Simulation summary

r²SCAN+SOC gives a (10-10)-oriented Ti2CSb surface [P6_3/mmc] (slab thickness = 13.9 Å) an electron work function of 3.28 eV.
HLE16 gives an ultrathin sheet of InSe2 [C2/m] (N = 3 layers) an ionization potential (IP) of 7.18 eV.
r2SCAN predicts that the (010) surface of AgAlS2 [Pna21] (15.7 Å film) has an ionization potential (IP) of 6.34 eV.
HSE06 gives a (100)-oriented YHOSe surface [P2_1/m] (slab thickness = 10.3 Å) an ionization potential (IP) of 5.77 eV.
r2SCAN gives a neutral Sn-site vacancy (site 2 of 2) in Sn3GaPt12 [P4/mmm] (32 atoms per supercell) a density of states within about 0.4 eV of the Fermi energy of 0.540 states/eV per atom.
PBEsol gives Ti on the Sc site in a sheet of ScPS4 (site fraction 1/6) (remark: doubtful) a computed largest gap near EF of 1.401 eV.
PBEsol predicts that a neutral Ti vacancy (12-fold site) in Ti5Te4 [I4/m] (27-atom cell, Ti-rich) has a formation energy of 2.05 eV.
HSE06 predicts that neutral antisite Se on the Ni sublattice in a sheet of NiSe2 (36 atoms per supercell) has a computed largest gap near EF of 0.607 eV and a computed gap between the highest occupied and lowest unoccupied levels of 0.607 eV.